r2SCAN meta-GGA run on Ca₂GeS₃ [Immm, #71] finished: electric field gradient V_zz at Ca = -0.45 ×10²¹ V/m², EFG asymmetry (Ca) = 0.32, size of the Ca NMR quadrupolar coupling C_Q = 0.444 MHz, maximum calcium nuclear quadrupole resonance (NQR) frequency = 0.094 MHz, electric field gradient V_zz at Ge = -0.91 ×10²¹ V/m², EFG asymmetry (Ge) = 0.60
r2SCAN+U+rVV10 shifted to the HSE06 gap run on InSn2VCl8 [P-1] finished: refractive index at 589 nm for light polarized at 35° to a = 2.09, index of refraction at 37° to the b-axis for a wavelength of 589 nm = 2.20, n at 589 nm along the indicatrix axis 16° from the crystallographic c axis = 2.28
r2SCAN meta-GGA run on PdPtAl₂ [Fm-3m, #225] finished: Pd 4d partial density of states at the Fermi level per eV per Pd atom = 0.22, Pt 5d partial density of states at the Fermi level per eV per Pt atom = 0.23, Al 3p partial density of states at the Fermi level per eV per Al atom = 0.26
r2SCAN meta-GGA run on CsHf₂(AsO₄)₃ [R-3c, #167] finished: V/N = 16.2 A^3/atom
r2SCAN meta-GGA run on SrCu₃Zn [Imma, #74] finished: size of the Zn NMR quadrupolar coupling C_Q = 21.9 MHz, maximum zinc nuclear quadrupole resonance (NQR) frequency = 6.55 MHz
HSE06 hybrid DFT run on YBiTeO₆ [P-31c, #163] finished: calculated band gap E_g = 3.46 eV
r2SCAN meta-GGA run on Ca₅Pd₄ [C2/m, #12] finished: absorption cross section per unit volume of a small sphere in water from 400 to 700 nm = 31 μm²/μm³, absorption cross section per unit volume of a small sphere in water from 700 to 1350 nm = 6.5 μm²/μm³
r2SCAN meta-GGA run on BiMgO₃ [P2₁/c, #14] finished: bulk elastic modulus = 140 GPa
r2SCAN meta-GGA run on Hf₃Ni₄Bi₂Sb₂ [I-42m, #121] finished: stiffness coefficient c11 = 211 GPa, stiffness coefficient c12 = 69.4 GPa, stiffness coefficient c13 = 66.3 GPa, stiffness coefficient c33 = 202 GPa, stiffness coefficient c44 = 59.8 GPa, stiffness coefficient c66 = 67.6 GPa
r2SCAN meta-GGA run on TiTa₂W₂Mo₄ [C2/m, #12] (remark: metallic, and in good metals electrons carry most of the heat) finished: Pugh's ratio B/G = 2.38, compressional wave velocity = 5.36 km/s, speed of sound (transverse waves) = 2.78 km/s, mean sound velocity v_m = 3.11 km/s, Debye temperature (Θ_D) = 366 K, minimum lattice thermal conductivity = 0.95 W/(m·K)
r2SCAN meta-GGA run on ScZrGe [I4/mmm, #139] finished: occupation n_4p per Ge atom = 3.3, mean energy of the filled germanium 4p states measured from the Fermi level = -2.67 eV
r2SCAN+rVV10 run on LaScAs [P4/nmm, #129] finished: absorptive part of the interband relative permittivity at 3 eV = 10, absorptive part of the interband relative permittivity at 5 eV = 8.8
r2SCAN shifted to the HSE06 gap run on CaSn₂F₆ [C2/c, #15] finished: optical absorption edge at 1 μm⁻¹ (direct transitions only) = 4.58 eV, calculated absorption onset energy minus bandgap = 0.09 eV, optical absorption edge at 10 μm⁻¹ (direct transitions only) = 4.70 eV, 589 nm absorption coefficient due to k-conserving transitions = 0.00 per μm, ideal solar conversion efficiency of a 0.5 micron thick PV cell without phonon-assisted absorption = 0.0 %
r2SCAN meta-GGA run on LaZnGa₃ [I4mm, #107] finished: reflectance at 450 nm = 61 %, reflectance at 550 nm = 60 %, reflectance at 633 nm = 62 %, reflectance at 650 nm = 61 %
r2SCAN+U run on Li₃Cu₄CrO₈ [C2/m, #12] finished: volume magnetization μ_0M = 0.24 T, P(E_F) = 100 %
r2SCAN meta-GGA run on Sc₄PTeSe₂ [P2/m, #10] finished: absorptive part of the interband relative permittivity at 3 eV = 5.5, absorptive part of the interband relative permittivity at 5 eV = 8.9